First-principles data

* hexagonal Bi₂Sc₆Tc [P6̄2m]: r2SCAN equilibrium crystal shape (ECS) elongation 1.38, degree of flatness of the equilibrium particle shape 1, proportion of the equilibrium particle surface occupied by the dominant facet type 40 %, mean surface energy of the equilibrium morphology 1.10 J/m2, formation energy of a 5 nm nanoparticle -0.352 eV atom⁻¹, sphericity of the equilibrium crystal shape 0.95
* hexagonal Cu₂In₉Rb [P6/mmm]: r2SCAN+rVV10 equilibrium crystal shape (ECS) elongation 1.1, degree of flatness of the equilibrium particle shape 1, proportion of the equilibrium particle surface occupied by the dominant facet type 42 %, mean surface energy of the equilibrium morphology 0.51 J/m2, formation energy of a 5 nm nanoparticle 0.019 eV atom⁻¹, sphericity of the equilibrium crystal shape 0.95
* Ca3Bi2O [Cmcm]: r2SCAN+rVV10 equilibrium crystal shape (ECS) elongation 1.08, degree of flatness of the equilibrium particle shape 1.13, proportion of the equilibrium particle surface occupied by the dominant facet type 26 %, mean surface energy of the equilibrium morphology 0.721 J/m2, formation energy of a 5 nm nanoparticle -1.543 eV atom⁻¹, sphericity of the equilibrium crystal shape 0.95
* orthorhombic MnNi₅ [Cmmm]: r2SCAN equilibrium crystal shape (ECS) elongation 1.016, degree of flatness of the equilibrium particle shape 1.01, mean surface energy of the equilibrium morphology 2.28 J/m2, formation energy of a 5 nm nanoparticle 0.072 eV atom⁻¹, sphericity of the equilibrium crystal shape 0.94
* monoclinic GeO₅Sc₂ [C2/c]: r2SCAN equilibrium crystal shape (ECS) elongation 1.07, degree of flatness of the equilibrium particle shape 1.09, proportion of the equilibrium particle surface occupied by the dominant facet type 30 %, mean surface energy of the equilibrium morphology 1.206 J/m2, formation energy of a 5 nm nanoparticle -2.994 eV atom⁻¹, sphericity of the equilibrium crystal shape 0.92
* tetragonal CeCo₂Ge₂ [I4/mmm]: r2SCAN equilibrium crystal shape (ECS) elongation 1, degree of flatness of the equilibrium particle shape 1.379, mean surface energy of the equilibrium morphology 1.46 J/m2, formation energy of a 5 nm nanoparticle -0.347 eV atom⁻¹, sphericity of the equilibrium crystal shape 0.94
* tetragonal PScTi [P4/nmm]: r2SCAN+rVV10 equilibrium crystal shape (ECS) elongation 1, degree of flatness of the equilibrium particle shape 1.171, proportion of the equilibrium particle surface occupied by the dominant facet type 43 %, mean surface energy of the equilibrium morphology 1.79 J/m2, formation energy of a 5 nm nanoparticle -1.025 eV atom⁻¹, sphericity of the equilibrium crystal shape 0.92
* monoclinic As₂BaGa₂ [P2₁/c]: r2SCAN+rVV10 equilibrium crystal shape (ECS) elongation 1.02, degree of flatness of the equilibrium particle shape 1.24, proportion of the equilibrium particle surface occupied by the dominant facet type 53 %, mean surface energy of the equilibrium morphology 0.64 J/m2, formation energy of a 5 nm nanoparticle -0.675 eV atom⁻¹, sphericity of the equilibrium crystal shape 0.87